First-principles data

Q: What does r2SCAN+rVV10 give for TlOsOCl4 in C2/m, no. 12 (remark: without LO-TO splitting)?
A: The top zone-centre optical mode is 781 1/cm.